Relaxed structures from a DFT study of the reaction Si-O-H* + SiMe3(NMe2) → Si-O-SiMe3* + HNMe2 (next cycle's ligand exchange; following O-H* + SiCl4 → O-SiCl3* + HCl and then O-SiCl3* + H2O → O-SiCl2(OH)* + HCl and then O-SiCl2(OH)* + H2O → O-SiCl(OH)2* + HCl and then O-SiCl(OH)2* + H2O → O-Si(OH)3* + HCl; the grafted Si is bonded to one O of the surface) on α-cristobalite SiO2(101) with 4.9 single silanols per nm²

They can include metastable forms, forms that only their symmetry keeps from distorting, and reference structures, such as a clean host or a free molecule. Many lattices were held, and may come from another functional. Learned potentials proposed many of the starting structures, and made any amorphous part.

A slab (5 C, 33 H, 1 N, 67 O and 34 Si atoms), relaxed in r2SCAN+rVV10 with the first 40 atoms held:
140
Lattice="12.8567 0 0 -2.0524 12.6918 0 0 0 27.5" pbc="T T F"
H 7.08 2.814 6
H 3.353 5.987 6
H -0.375 9.16 6
H 8.755 12.333 6
H 1.73 0.184 6.474
H 10.859 3.357 6.474
H 7.132 6.53 6.474
H 3.405 9.703 6.474
O 5.86 1.102 7.332
O 2.133 4.275 7.332
O 11.262 7.448 7.332
O 7.535 10.621 7.332
Si 6.589 2.542 7.355
Si 2.862 5.715 7.355
Si -0.866 8.888 7.355
Si 8.264 12.061 7.355
Si 2.254 0.294 7.843
O 9.266 0.518 7.774
Si 11.383 3.467 7.843
O 5.539 3.691 7.774
Si 7.656 6.64 7.843
O 1.812 6.864 7.774
Si 3.929 9.813 7.843
O 10.942 10.037 7.774
O 0 2.816 7.898
O 9.129 5.989 7.898
O 5.402 9.162 7.898
O 1.675 12.335 7.898
Si 5.232 0.017 8.345
O 2.383 1.84 8.29
Si 1.505 3.19 8.345
O 11.512 5.013 8.29
Si 10.634 6.363 8.345
O 7.785 8.186 8.29
Si 6.907 9.536 8.345
O 4.058 11.358 8.29
O 7.806 2.577 8.414
O 4.078 5.75 8.414
O 0.351 8.923 8.414
O 9.48 12.096 8.414
Si 9.107 1.721 8.847
Si 5.383 4.894 8.842
Si 10.774 11.236 8.847
O 10.411 2.673 8.866
O 6.68 5.854 8.863
Si 1.652 8.064 8.855
O 2.951 9.025 8.866
O -0.774 12.188 8.871
O 5.21 0.625 9.843
O 1.537 3.787 9.848
O 10.709 7.034 9.807
O 6.901 10.199 9.823
O 8.91 1.151 10.343
O 5.238 4.285 10.328
O 1.485 7.463 10.347
O 10.518 10.638 10.323
O 9.334 5.297 11.175
Si 10.063 6.739 11.247
Si 4.646 0.445 11.344
Si 0.948 3.567 11.334
O 5.478 8.576 11.285
Si 6.293 9.971 11.303
O 0.204 2.135 11.412
O 1.796 11.736 11.469
O 8.996 7.896 11.595
O 3.66 1.674 11.714
O -0.093 4.76 11.659
O 5.32 11.179 11.738
Si 9.499 1.347 11.838
Si 5.801 4.562 11.821
Si 11.104 10.77 11.823
Si 2.009 7.667 11.87
O -0.279 10.118 11.872
O 10.954 0.669 11.971
O 7.262 3.916 12.06
O 5.933 6.139 12.114
O 3.478 7.033 12.084
O 9.663 2.907 12.23
O 2.125 9.235 12.233
Si 8.81 4.275 12.323
O -1.59 12.319 12.254
O 5.878 0.521 12.382
Si 12.476 0.998 12.407
O 2.135 3.664 12.434
O 11.221 6.778 12.376
Si 5.014 7.45 12.358
O 7.514 9.938 12.368
Si 1.195 10.543 12.385
Si 8.797 9.029 12.732
Si 3.491 2.864 12.806
O 4.765 3.852 12.828
Si -0.32 5.923 12.765
O 0.966 6.896 12.843
O 10.103 9.983 12.828
Si 5.123 12.358 12.838
O 8.486 0.619 12.858
O 9.016 4.986 13.779
O 12.569 1.505 13.949
O 5.198 7.985 13.876
O 1.133 10.969 13.929
H 9.914 4.933 14.139
O -0.705 5.262 14.207
H 6.109 8.107 14.176
O 8.438 8.316 14.156
O 3.31 2.301 14.319
H 8.75 7.409 14.27
O 4.832 11.845 14.337
H 0.25 0.936 14.526
H -0.158 4.538 14.527
H 4.027 1.727 14.665
H 7.79 10.855 14.721
H 8.237 12.56 14.863
H 2.214 1.122 14.97
H 3.318 12.395 14.98
H 8.101 2.151 15.053
H 5.596 11.926 15.059
O 4.524 0.096 15.31
O 1.921 0.245 15.301
H 9.852 2.113 15.287
Si 1.114 11.874 15.261
C 7.939 11.675 15.428
C 8.891 2.155 15.809
H 8.754 11.392 16.108
N 6.682 11.923 16.15
H 6.174 9.883 16.211
H 8.843 3.116 16.33
O 0.964 10.823 16.487
C 6.285 10.725 16.902
Si 8.678 0.773 17.038
H 6.196 0.742 17.151
H 0.727 11.191 17.34
H 5.322 10.887 17.388
H 7.029 10.448 17.662
H 11.037 0.743 17.828
C 7.014 0.881 17.866
C 10.053 0.807 18.302
H 6.894 1.874 18.311
H 6.89 0.149 18.668
H 10.027 1.739 18.876
H 7.917 12.674 19.016

A slab (18 H, 67 O and 33 Si atoms), relaxed in r2SCAN+rVV10 with the first 40 atoms held:
118
Lattice="12.8567 0 0 -2.0524 12.6918 0 0 0 27.5" pbc="T T F"
H 7.08 2.814 6
H 3.353 5.987 6
H -0.375 9.16 6
H 8.755 12.333 6
H 1.73 0.184 6.474
H 10.859 3.357 6.474
H 7.132 6.53 6.474
H 3.405 9.703 6.474
O 5.86 1.102 7.332
O 2.133 4.275 7.332
O 11.262 7.448 7.332
O 7.535 10.621 7.332
Si 6.589 2.542 7.355
Si 2.862 5.715 7.355
Si -0.866 8.888 7.355
Si 8.264 12.061 7.355
Si 2.254 0.294 7.843
O 9.266 0.518 7.774
Si 11.383 3.467 7.843
O 5.539 3.691 7.774
Si 7.656 6.64 7.843
O 1.812 6.864 7.774
Si 3.929 9.813 7.843
O 10.942 10.037 7.774
O 0 2.816 7.898
O 9.129 5.989 7.898
O 5.402 9.162 7.898
O 1.675 12.335 7.898
Si 5.232 0.017 8.345
O 2.383 1.84 8.29
Si 1.505 3.19 8.345
O 11.512 5.013 8.29
Si 10.634 6.363 8.345
O 7.785 8.186 8.29
Si 6.907 9.536 8.345
O 4.058 11.358 8.29
O 7.806 2.577 8.414
O 4.078 5.75 8.414
O 0.351 8.923 8.414
O 9.48 12.096 8.414
Si 5.384 4.896 8.845
Si 10.774 11.236 8.847
Si 9.105 1.718 8.851
O 10.41 2.671 8.867
O 6.681 5.855 8.864
Si 1.651 8.064 8.853
O 2.951 9.025 8.866
O -0.773 12.187 8.871
O 5.208 0.618 9.849
O 1.541 3.795 9.843
O 10.686 7.022 9.815
O 6.939 10.204 9.814
O 8.893 1.144 10.346
O 5.234 4.316 10.343
O 1.482 7.466 10.346
O 10.516 10.64 10.323
O 9.324 5.293 11.215
O 5.482 8.549 11.207
Si 4.636 0.448 11.349
Si 0.929 3.566 11.317
Si 10.049 6.738 11.264
Si 6.296 9.945 11.264
O 0.17 2.14 11.36
O 1.777 11.744 11.477
O -0.105 4.768 11.638
O 8.988 7.901 11.618
O 3.663 1.683 11.721
O 5.289 11.145 11.654
Si 9.471 1.323 11.849
Si 5.779 4.579 11.846
Si 11.082 10.787 11.829
Si 1.993 7.675 11.87
O -0.303 10.131 11.898
O 10.935 0.664 11.968
O 7.236 3.931 12.087
O 3.471 7.064 12.096
O 9.613 2.881 12.25
O 5.912 6.152 12.179
O 2.104 9.244 12.235
Si 5.009 7.482 12.337
O -1.61 12.337 12.25
O 5.873 0.508 12.392
Si 12.457 1.02 12.386
O 2.103 3.65 12.43
Si 8.789 4.266 12.355
O 11.218 6.785 12.382
O 7.472 9.927 12.375
Si 1.175 10.554 12.395
Si 8.772 9.042 12.749
Si 3.465 2.869 12.815
O 4.727 3.87 12.835
Si -0.327 5.916 12.76
O 0.958 6.895 12.843
O 10.071 10.004 12.827
Si 5.106 12.3 12.771
O 8.461 0.555 12.854
O 9.005 4.949 13.818
O 5.218 8.149 13.81
O 12.585 1.596 13.896
O 1.145 10.962 13.945
H 9.906 4.901 14.171
O -0.698 5.24 14.195
H 6.123 8.109 14.156
O 8.392 8.35 14.174
O 4.772 11.645 14.231
O 3.27 2.308 14.325
H 8.794 7.497 14.376
H 5.004 10.719 14.367
H 0.157 0.998 14.53
H -0.199 4.464 14.472
H 3.982 1.75 14.703
H 2.15 1.116 14.926
H 3.231 12.384 15.086
O 1.848 0.24 15.247
Si 1.034 11.88 15.279
O 4.445 0.103 15.366
H 1.089 9.995 16.477
O 0.798 10.906 16.548

A slab (3 C, 26 H, 67 O and 34 Si atoms), relaxed in r2SCAN+rVV10 with the first 40 atoms held:
130
Lattice="12.8567 0 0 -2.0524 12.6918 0 0 0 27.5" pbc="T T F"
H 7.08 2.814 6
H 3.353 5.987 6
H -0.375 9.16 6
H 8.755 12.333 6
H 1.73 0.184 6.474
H 10.859 3.357 6.474
H 7.132 6.53 6.474
H 3.405 9.703 6.474
O 5.86 1.102 7.332
O 2.133 4.275 7.332
O 11.262 7.448 7.332
O 7.535 10.621 7.332
Si 6.589 2.542 7.355
Si 2.862 5.715 7.355
Si -0.866 8.888 7.355
Si 8.264 12.061 7.355
Si 2.254 0.294 7.843
O 9.266 0.518 7.774
Si 11.383 3.467 7.843
O 5.539 3.691 7.774
Si 7.656 6.64 7.843
O 1.812 6.864 7.774
Si 3.929 9.813 7.843
O 10.942 10.037 7.774
O 0 2.816 7.898
O 9.129 5.989 7.898
O 5.402 9.162 7.898
O 1.675 12.335 7.898
Si 5.232 0.017 8.345
O 2.383 1.84 8.29
Si 1.505 3.19 8.345
O 11.512 5.013 8.29
Si 10.634 6.363 8.345
O 7.785 8.186 8.29
Si 6.907 9.536 8.345
O 4.058 11.358 8.29
O 7.806 2.577 8.414
O 4.078 5.75 8.414
O 0.351 8.923 8.414
O 9.48 12.096 8.414
Si 9.111 1.722 8.848
Si 1.646 8.064 8.849
Si 10.773 11.238 8.846
O 10.41 2.679 8.863
Si 5.378 4.892 8.857
O 6.68 5.849 8.865
O 2.954 9.015 8.871
O -0.771 12.183 8.87
O 5.262 0.618 9.846
O 1.558 3.831 9.823
O 10.695 7.017 9.815
O 6.903 10.15 9.845
O 8.958 1.15 10.347
O 1.406 7.48 10.336
O 10.498 10.661 10.327
O 5.196 4.322 10.359
O 0.221 2.056 11.204
O 9.245 5.307 11.164
Si 10.035 6.717 11.249
Si 4.658 0.341 11.318
Si 0.936 3.509 11.271
O 5.528 8.48 11.332
Si 6.317 9.897 11.329
O 1.85 11.595 11.296
O -0.14 4.658 11.636
O 9.006 7.9 11.613
O 3.62 1.52 11.69
O -0.305 10.124 11.85
Si 11.081 10.791 11.827
O 5.321 11.095 11.751
Si 9.491 1.376 11.861
Si 5.704 4.49 11.891
Si 1.928 7.605 11.859
O 3.411 6.988 11.98
O 10.957 0.743 12.085
O 7.194 3.896 12.081
O 9.613 2.942 12.242
Si 8.734 4.292 12.326
O 5.797 6.049 12.319
O 2.047 9.153 12.329
Si 1.186 10.525 12.31
O -1.606 12.335 12.275
O 5.832 0.368 12.43
Si 12.514 1.053 12.355
O 2.102 3.549 12.388
O 11.197 6.693 12.374
Si 4.917 7.401 12.377
O 7.517 9.896 12.412
O 8.44 0.634 12.821
Si 3.407 2.682 12.806
O 4.696 3.662 12.845
Si -0.364 5.806 12.758
O 0.926 6.783 12.827
Si 8.818 9.011 12.777
O 10.104 9.994 12.837
Si 5.155 12.292 12.837
O -0.114 1.758 13.807
O 8.935 5.025 13.773
O 1.149 11.147 13.794
O 4.873 8.038 13.88
H 9.825 4.959 14.149
H 0.787 1.711 14.163
O -0.725 5.111 14.186
H 8.695 7.326 14.228
O 8.545 8.281 14.202
O 3.034 2.054 14.25
H -0.394 4.214 14.326
H 5.712 8.213 14.321
H -0.65 8.845 14.373
O 5.076 11.794 14.37
H 4.524 11.024 14.62
H 3.611 1.397 14.686
H 3.169 9.285 14.782
H -1.72 11.732 14.906
O 3.178 10.144 15.222
Si 1.884 11.155 15.243
H 5.491 0.038 15.278
C -0.794 8.612 15.433
H 11.074 8.148 15.521
O 2.498 12.647 15.504
H -0.049 7.865 15.725
H 9.906 11.013 15.941
C 10.924 11.414 15.931
O 0.819 10.797 16.371
Si -0.709 10.138 16.498
H -1.914 12.301 16.57
C -0.939 9.718 18.29
H 10.911 9.333 18.479
H -0.223 8.959 18.615
H -0.796 10.603 18.917

A slab (3 C, 26 H, 67 O and 34 Si atoms), relaxed in r2SCAN+rVV10 with the first 40 atoms held:
130
Lattice="12.8567 0 0 -2.0524 12.6918 0 0 0 27.5" pbc="T T F"
H 7.08 2.814 6
H 3.353 5.987 6
H -0.375 9.16 6
H 8.755 12.333 6
H 1.73 0.184 6.474
H 10.859 3.357 6.474
H 7.132 6.53 6.474
H 3.405 9.703 6.474
O 5.86 1.102 7.332
O 2.133 4.275 7.332
O 11.262 7.448 7.332
O 7.535 10.621 7.332
Si 6.589 2.542 7.355
Si 2.862 5.715 7.355
Si -0.866 8.888 7.355
Si 8.264 12.061 7.355
Si 2.254 0.294 7.843
O 9.266 0.518 7.774
Si 11.383 3.467 7.843
O 5.539 3.691 7.774
Si 7.656 6.64 7.843
O 1.812 6.864 7.774
Si 3.929 9.813 7.843
O 10.942 10.037 7.774
O 0 2.816 7.898
O 9.129 5.989 7.898
O 5.402 9.162 7.898
O 1.675 12.335 7.898
Si 5.232 0.017 8.345
O 2.383 1.84 8.29
Si 1.505 3.19 8.345
O 11.512 5.013 8.29
Si 10.634 6.363 8.345
O 7.785 8.186 8.29
Si 6.907 9.536 8.345
O 4.058 11.358 8.29
O 7.806 2.577 8.414
O 4.078 5.75 8.414
O 0.351 8.923 8.414
O 9.48 12.096 8.414
Si 5.384 4.897 8.844
Si 10.772 11.236 8.847
Si 9.104 1.718 8.853
O 10.41 2.67 8.867
O 6.682 5.854 8.864
Si 1.65 8.065 8.855
O 2.952 9.023 8.866
O -0.774 12.185 8.871
O 5.222 0.628 9.845
O 1.546 3.783 9.847
O 10.691 7.018 9.816
O 6.941 10.198 9.818
O 8.885 1.147 10.348
O 5.231 4.324 10.344
O 10.497 10.64 10.32
O 1.474 7.476 10.35
O 9.346 5.258 11.198
O 5.505 8.512 11.196
Si 4.632 0.403 11.331
O 0.169 2.099 11.337
Si 0.928 3.526 11.315
Si 10.061 6.709 11.261
Si 6.306 9.916 11.268
O 1.789 11.683 11.374
O -0.113 4.719 11.642
O 8.986 7.856 11.625
O 3.645 1.62 11.73
O 5.287 11.101 11.671
Si 5.776 4.565 11.85
Si 11.068 10.77 11.824
Si 9.451 1.304 11.859
Si 1.98 7.66 11.88
O -0.315 10.116 11.87
O 10.916 0.646 11.971
O 7.239 3.928 12.077
O 3.468 7.064 12.084
O 5.894 6.13 12.224
O 9.599 2.858 12.28
Si 5.004 7.473 12.339
O 2.069 9.221 12.286
O -1.634 12.314 12.271
O 5.845 0.443 12.403
Si 12.44 1.003 12.383
O 2.101 3.594 12.433
Si 8.792 4.254 12.35
O 11.23 6.753 12.378
O 7.482 9.891 12.379
Si 1.162 10.556 12.358
Si 3.469 2.821 12.809
O 4.732 3.819 12.82
Si -0.327 5.869 12.763
O 0.969 6.833 12.836
Si 8.778 9 12.754
O 10.075 9.968 12.824
Si 5.091 12.254 12.789
O 8.434 0.531 12.852
O 9.006 4.971 13.801
O 5.199 8.172 13.801
O 12.561 1.604 13.884
O 1.123 11.1 13.857
H 9.907 4.918 14.156
O -0.707 5.172 14.188
H 6.093 8.123 14.168
O 8.429 8.298 14.182
O 4.778 11.595 14.25
O 3.291 2.282 14.331
H 8.739 7.391 14.301
H 4.939 10.648 14.343
H -0.274 4.339 14.405
H -0.814 8.771 14.395
H 0.184 1.034 14.513
H 4.006 1.757 14.738
H 2.151 1.152 14.89
O 1.793 0.294 15.209
H 3.144 12.281 15.241
Si 0.93 11.87 15.273
H 0.364 7.895 15.386
C -0.616 8.383 15.399
O 4.371 0.001 15.549
H 10.424 11.051 15.515
H 11.493 7.609 15.604
O 0.562 10.79 16.395
C 10.553 10.652 16.527
Si -0.691 9.733 16.676
H 9.707 9.984 16.721
H 10.496 11.49 17.228
C -0.431 9.056 18.384
H 0.53 8.539 18.456
H -1.216 8.341 18.648
H -0.439 9.854 19.132

A slab (3 C, 26 H, 67 O and 34 Si atoms), relaxed in r2SCAN+rVV10 with the first 40 atoms held:
130
Lattice="12.8567 0 0 -2.0524 12.6918 0 0 0 27.5" pbc="T T F"
H 7.08 2.814 6
H 3.353 5.987 6
H -0.375 9.16 6
H 8.755 12.333 6
H 1.73 0.184 6.474
H 10.859 3.357 6.474
H 7.132 6.53 6.474
H 3.405 9.703 6.474
O 5.86 1.102 7.332
O 2.133 4.275 7.332
O 11.262 7.448 7.332
O 7.535 10.621 7.332
Si 6.589 2.542 7.355
Si 2.862 5.715 7.355
Si -0.866 8.888 7.355
Si 8.264 12.061 7.355
Si 2.254 0.294 7.843
O 9.266 0.518 7.774
Si 11.383 3.467 7.843
O 5.539 3.691 7.774
Si 7.656 6.64 7.843
O 1.812 6.864 7.774
Si 3.929 9.813 7.843
O 10.942 10.037 7.774
O 0 2.816 7.898
O 9.129 5.989 7.898
O 5.402 9.162 7.898
O 1.675 12.335 7.898
Si 5.232 0.017 8.345
O 2.383 1.84 8.29
Si 1.505 3.19 8.345
O 11.512 5.013 8.29
Si 10.634 6.363 8.345
O 7.785 8.186 8.29
Si 6.907 9.536 8.345
O 4.058 11.358 8.29
O 7.806 2.577 8.414
O 4.078 5.75 8.414
O 0.351 8.923 8.414
O 9.48 12.096 8.414
Si 5.384 4.897 8.845
Si 10.772 11.236 8.846
Si 9.104 1.718 8.852
O 10.41 2.67 8.867
O 6.682 5.854 8.864
Si 1.65 8.065 8.855
O 2.952 9.023 8.866
O -0.774 12.186 8.871
O 5.221 0.625 9.846
O 1.545 3.785 9.847
O 10.69 7.018 9.816
O 6.942 10.198 9.817
O 8.887 1.147 10.348
O 5.231 4.324 10.344
O 10.5 10.639 10.32
O 1.474 7.474 10.35
O 9.345 5.263 11.203
O 5.503 8.516 11.196
Si 4.632 0.408 11.334
O 0.167 2.108 11.34
Si 0.928 3.533 11.315
Si 10.061 6.714 11.264
Si 6.305 9.92 11.267
O 1.785 11.692 11.39
O -0.11 4.728 11.642
O 8.989 7.864 11.627
O 3.648 1.629 11.727
O 5.288 11.107 11.667
Si 11.071 10.773 11.824
Si 9.454 1.307 11.858
Si 5.776 4.566 11.85
Si 1.983 7.663 11.879
O -0.314 10.116 11.875
O 10.919 0.649 11.972
O 7.238 3.929 12.079
O 3.469 7.064 12.084
O 5.897 6.133 12.219
O 9.601 2.861 12.278
Si 5.005 7.474 12.337
O 2.076 9.225 12.278
O -1.628 12.319 12.263
O 5.848 0.451 12.402
Si 12.442 1.006 12.382
O 2.101 3.601 12.432
Si 8.792 4.256 12.353
O 11.229 6.759 12.382
O 7.48 9.895 12.379
Si 1.163 10.555 12.365
Si 3.468 2.826 12.81
O 4.731 3.825 12.823
Si -0.325 5.877 12.764
O 0.969 6.843 12.839
Si 8.779 9.008 12.754
O 10.074 9.978 12.826
Si 5.092 12.259 12.786
O 8.437 0.534 12.853
O 9.004 4.968 13.806
O 5.201 8.171 13.8
O 12.566 1.599 13.886
O 1.122 11.077 13.873
H 9.906 4.92 14.16
O -0.701 5.183 14.191
H 6.097 8.123 14.165
O 8.428 8.311 14.185
O 4.779 11.599 14.247
O 3.286 2.279 14.328
H 8.754 7.412 14.317
H 4.941 10.652 14.341
H -0.263 4.353 14.411
H 0.184 1.025 14.513
H -0.886 8.813 14.516
H 3.999 1.746 14.731
H 2.145 1.135 14.898
O 1.799 0.275 15.221
H 3.16 12.297 15.219
Si 0.95 11.864 15.28
H 0.35 7.893 15.386
O 4.385 0.016 15.522
C -0.617 8.393 15.491
H 11.498 7.624 15.733
H 10.385 10.988 15.873
O 0.624 10.797 16.426
Si -0.573 9.708 16.806
C 10.653 10.604 16.863
H 9.849 9.932 17.18
H 10.681 11.45 17.554
H 0.891 8.565 18.427
C -0.118 8.985 18.455
H -0.807 8.183 18.736
H -0.145 9.74 19.245

A slab (3 C, 26 H, 67 O and 34 Si atoms), relaxed in r2SCAN+rVV10 with the first 40 atoms held:
130
Lattice="12.8567 0 0 -2.0524 12.6918 0 0 0 27.5" pbc="T T F"
H 7.08 2.814 6
H 3.353 5.987 6
H -0.375 9.16 6
H 8.755 12.333 6
H 1.73 0.184 6.474
H 10.859 3.357 6.474
H 7.132 6.53 6.474
H 3.405 9.703 6.474
O 5.86 1.102 7.332
O 2.133 4.275 7.332
O 11.262 7.448 7.332
O 7.535 10.621 7.332
Si 6.589 2.542 7.355
Si 2.862 5.715 7.355
Si -0.866 8.888 7.355
Si 8.264 12.061 7.355
Si 2.254 0.294 7.843
O 9.266 0.518 7.774
Si 11.383 3.467 7.843
O 5.539 3.691 7.774
Si 7.656 6.64 7.843
O 1.812 6.864 7.774
Si 3.929 9.813 7.843
O 10.942 10.037 7.774
O 0 2.816 7.898
O 9.129 5.989 7.898
O 5.402 9.162 7.898
O 1.675 12.335 7.898
Si 5.232 0.017 8.345
O 2.383 1.84 8.29
Si 1.505 3.19 8.345
O 11.512 5.013 8.29
Si 10.634 6.363 8.345
O 7.785 8.186 8.29
Si 6.907 9.536 8.345
O 4.058 11.358 8.29
O 7.806 2.577 8.414
O 4.078 5.75 8.414
O 0.351 8.923 8.414
O 9.48 12.096 8.414
Si 5.383 4.896 8.846
Si 10.773 11.236 8.846
Si 9.105 1.718 8.852
O 10.41 2.671 8.867
O 6.682 5.854 8.864
Si 1.651 8.065 8.854
O 2.952 9.024 8.867
O -0.774 12.186 8.871
O 5.225 0.634 9.842
O 1.541 3.785 9.847
O 10.684 7.016 9.819
O 6.938 10.199 9.817
O 8.892 1.144 10.347
O 5.226 4.322 10.344
O 1.481 7.473 10.35
O 10.503 10.639 10.319
O 9.324 5.275 11.212
O 5.491 8.521 11.198
Si 4.625 0.422 11.326
Si 0.923 3.546 11.318
Si 10.048 6.722 11.266
Si 6.295 9.924 11.264
O 0.147 2.128 11.353
O 1.768 11.71 11.366
O -0.103 4.753 11.639
O 8.984 7.88 11.627
O 3.644 1.645 11.714
O 5.278 11.114 11.658
Si 11.068 10.781 11.824
Si 9.45 1.311 11.86
Si 5.765 4.565 11.852
Si 1.982 7.678 11.878
O -0.317 10.122 11.886
O 10.914 0.652 11.992
O 7.226 3.925 12.085
O 3.462 7.074 12.109
O 5.888 6.134 12.214
O 9.594 2.868 12.271
Si 5.004 7.478 12.344
O 2.082 9.246 12.256
O -1.625 12.33 12.251
O 5.834 0.45 12.402
Si 12.441 1.013 12.389
O 2.094 3.611 12.436
Si 8.778 4.258 12.357
O 11.215 6.764 12.386
O 7.468 9.907 12.377
Si 1.164 10.573 12.35
O 8.425 0.542 12.848
Si 3.457 2.827 12.813
O 4.717 3.831 12.828
Si -0.328 5.898 12.763
O 0.952 6.884 12.843
Si 8.77 9.025 12.754
O 10.063 9.996 12.823
Si 5.084 12.264 12.779
O 8.988 4.956 13.815
O 5.216 8.172 13.805
O 12.587 1.596 13.895
O 1.151 11.095 13.858
H 9.886 4.905 14.174
O -0.686 5.207 14.196
H 6.118 8.129 14.158
O 8.403 8.337 14.183
O 4.777 11.601 14.241
O 3.269 2.263 14.322
H 4.938 10.654 14.335
H -0.225 4.392 14.425
H 8.79 7.472 14.365
H -0.661 8.769 14.428
H 0.151 0.995 14.532
H 3.981 1.717 14.715
H 2.46 8.699 14.9
H 2.125 1.097 14.964
H 3.207 12.351 15.181
O 1.826 0.225 15.297
Si 1.012 11.859 15.285
O 4.426 0.064 15.478
C -0.815 8.564 15.493
H -0.977 7.486 15.599
H 11.125 9.077 15.799
H 2.159 7.257 15.866
C 2.223 8.348 15.91
O 0.785 10.76 16.423
Si 0.638 9.107 16.526
H 3.067 8.606 16.557
C 0.354 8.722 18.32
H 0.302 7.643 18.491
H -0.581 9.163 18.675
H 1.166 9.119 18.935

A slab (3 C, 26 H, 67 O and 34 Si atoms), relaxed in r2SCAN+rVV10 with the first 40 atoms held:
130
Lattice="12.8567 0 0 -2.0524 12.6918 0 0 0 27.5" pbc="T T F"
H 7.08 2.814 6
H 3.353 5.987 6
H -0.375 9.16 6
H 8.755 12.333 6
H 1.73 0.184 6.474
H 10.859 3.357 6.474
H 7.132 6.53 6.474
H 3.405 9.703 6.474
O 5.86 1.102 7.332
O 2.133 4.275 7.332
O 11.262 7.448 7.332
O 7.535 10.621 7.332
Si 6.589 2.542 7.355
Si 2.862 5.715 7.355
Si -0.866 8.888 7.355
Si 8.264 12.061 7.355
Si 2.254 0.294 7.843
O 9.266 0.518 7.774
Si 11.383 3.467 7.843
O 5.539 3.691 7.774
Si 7.656 6.64 7.843
O 1.812 6.864 7.774
Si 3.929 9.813 7.843
O 10.942 10.037 7.774
O 0 2.816 7.898
O 9.129 5.989 7.898
O 5.402 9.162 7.898
O 1.675 12.335 7.898
Si 5.232 0.017 8.345
O 2.383 1.84 8.29
Si 1.505 3.19 8.345
O 11.512 5.013 8.29
Si 10.634 6.363 8.345
O 7.785 8.186 8.29
Si 6.907 9.536 8.345
O 4.058 11.358 8.29
O 7.806 2.577 8.414
O 4.078 5.75 8.414
O 0.351 8.923 8.414
O 9.48 12.096 8.414
Si 5.384 4.897 8.844
Si 10.772 11.236 8.846
Si 9.104 1.718 8.853
O 10.41 2.67 8.867
O 6.682 5.855 8.864
Si 1.65 8.064 8.856
O 2.952 9.023 8.866
O -0.774 12.185 8.871
O 5.224 0.628 9.845
O 1.545 3.782 9.848
O 10.689 7.018 9.816
O 6.94 10.197 9.818
O 8.885 1.148 10.348
O 5.232 4.323 10.343
O 10.496 10.641 10.319
O 1.474 7.478 10.353
O 9.34 5.261 11.198
O 5.497 8.517 11.196
Si 4.629 0.404 11.33
O 0.16 2.103 11.337
Si 0.924 3.528 11.315
Si 10.057 6.711 11.261
Si 6.301 9.919 11.267
O 1.781 11.687 11.369
O -0.111 4.725 11.642
O 8.983 7.86 11.623
O 3.644 1.624 11.726
O 5.286 11.107 11.666
Si 5.773 4.568 11.85
Si 11.065 10.772 11.823
Si 9.447 1.307 11.861
Si 1.976 7.666 11.884
O -0.32 10.117 11.874
O 10.911 0.647 11.977
O 7.235 3.932 12.084
O 3.462 7.069 12.093
O 5.891 6.135 12.219
O 9.596 2.861 12.279
Si 5 7.477 12.34
O 2.066 9.227 12.286
O -1.638 12.316 12.27
O 5.837 0.441 12.407
Si 12.435 1.006 12.385
O 2.095 3.591 12.436
Si 8.79 4.257 12.352
O 11.224 6.755 12.379
O 7.476 9.892 12.379
Si 1.158 10.561 12.357
Si 3.467 2.823 12.806
O 4.727 3.825 12.818
Si -0.331 5.873 12.764
O 0.961 6.843 12.84
Si 8.774 9.002 12.752
O 10.07 9.971 12.822
Si 5.086 12.255 12.789
O 8.426 0.537 12.853
O 9.007 4.974 13.803
O 5.202 8.173 13.802
O 12.56 1.604 13.886
O 1.119 11.112 13.854
H 9.91 4.924 14.154
O -0.711 5.176 14.189
H 6.1 8.126 14.162
O 8.425 8.3 14.181
O 4.777 11.591 14.248
O 3.296 2.28 14.329
H 8.743 7.396 14.303
H 4.943 10.644 14.339
H -0.279 4.342 14.406
H -0.823 8.717 14.433
H 0.189 1.036 14.512
H 4.016 1.764 14.737
H 2.157 1.159 14.89
O 1.791 0.305 15.21
Si 0.915 11.868 15.276
H 3.132 12.262 15.259
H 10.418 11.088 15.358
H 0.246 7.832 15.532
C -0.705 8.368 15.465
O 2.31 12.672 15.575
H 11.353 7.645 15.658
C 10.499 10.75 16.396
O 0.518 10.782 16.383
H 9.625 10.122 16.599
Si -0.786 9.788 16.665
H 10.446 11.63 17.043
C -0.638 9.206 18.421
H 0.296 8.661 18.581
H 11.392 8.539 18.684
H -0.656 10.051 19.115
